Calculated properties

formula & case & functional & remark & result \\
\hline
pseudomorphic tantalum on iridium (111) & 3 monolayers & r²SCAN+rVV10 & - & electron work function 5.53 eV; min. distance, first deposited layer to substrate iridium atoms 2.76 Å; Bader charge per atom in the first layer 0.48 e; absolute value of the Hirshfeld-projected spin moment per atom, top layer 0.00 μB; εd − EF (top layer) 1.03 eV \\
N(CH₃)₃ on the (0001) surface of ruthenium & - & r²SCAN+rVV10//rev-vdW-DF2 & the same calculation in rev-vdW-DF2 missed its lab check on binding energies & harmonic Gibbs free energy of adsorption at 10 Pa and 200 °C -0.27 eV; harmonic Gibbs free energy of adsorption at 10 Pa and 300 °C -0.01 eV; harmonic Gibbs free energy of adsorption at 10 Pa and 400 °C 0.24 eV \\
periodically repeated stack of (001)-oriented TiO₂ and GeO₂ layers on a common anatase lattice & 1 and 1 cation planes in turn, stress-free & HSE06 on r²SCAN+rVV10 geometries & not checked against measurements & energy relative to 0.5 anatase TiO2 + 0.5 rutile GeO2 154.4 meV per formula unit \\
extra B atom at an interstitial site in an Ru(0001)/a-HfO₂/Ru(0001) sandwich & 1.5 Å from the electrode's outer plane at interface 1, 10.5×10¹³ per cm² & r2SCAN & one site in one model; not checked against measurements & formation energy at the electrode's Fermi level (against α-rhombohedral B) -1.09 eV \\
bare Mo(110) & surface Mo atom (bonded to 10 Mo, and to C of the adsorbate; level with the adsorbate-free surface's top heavy atom; one of 4 alike) beside the adsorbed product of the step AlMe2* → AlMe* + Me* (earlier: AlMe3 monomer dissociates at its bond to Me), coverage 0.89 per nm² & r²SCAN+rVV10 & the product may have lower forms & shortest Mo–Mo bond length 2.65 Å; max. Mo-Mo bond distance 3.17 Å; d(Mo–C_ads) 2.36 Å \\
HCl-induced splitting of Ti(OH)₂F-OTi(OH)₃ (TiO₂ model cluster) at its Ti–O bond under aqueous conditions & 3 further explicit waters, etchant at 1 mol/L, its parts already together, a path on which the metal first binds the new group & PBE0-D3(BJ)/SMD//B3LYP-D4 & this method missed its lab check; the metal has fewer neighbors than in many solids, so may react far more easily than its film; the metal may hold too few waters; ωB97M-V's barriers on metals are below measured ones; forms with a further bridge, which can be much lower, were left out & overall free-energy barrier ΔG‡ (25 °C, largest climb from the reactants or any earlier minimum) 33.8 kJ/mol; lg(k/s⁻¹) per bond from Eyring theory at 25 °C and c(preassociated etchant) = 1 mol/L 6.9 \\
gas-phase dissociation Mo(OMe)⁻ → Mo⁻ + OCH3 & - & ωB97M-V//ωB97X-D3(BJ) & not checked against measurements & ΔE of dissociation at 0 K 3.13 eV \\
a-InGaZnO (In:Ga:Zn = 2:1:1) & O atom (bonded to 2 In, 1 Ga and 1 Zn; to 2 In and 1 Zn without the defect; 3.57 Å from the defect) at interstitial H (charge +1; as a hydroxyl; nearest metals In at 2.6 Å, In at 2.8 Å, Ga at 2.8 Å, In at 2.9 Å and Ga at 3.1 Å) & r2SCAN & not checked against measurements; a learned potential made the glass; without the cell's charged background, about 0.2 eV higher per unit of positive charge; with the core hole its sign may differ & O 1s binding energy shift in the initial-state approximation, relative to the O mean in the pristine film 0.04 eV; initial-state O 1s core-level binding energy shift relative to the same atom in the defect-free structure 0.51 eV \\